DFT results

Zr3Ti2S10 (C2/m), sheet, 1 layer; r2SCAN+D3(BJ); cleavage energy E_cl: 0.36 J m-2